crystal	symmetry	functional	remark	total magnetic moment per atom [Bohr magnetons per atom]
SmPtGe2	Immm	DFT (r2SCAN)	4f moments left out	0.00
Ti$_{2}$Co$_{3}$Sn$_{2}$	R3m, rhombohedral	DFT (r2SCAN)	the magnetic order is undecided	0.00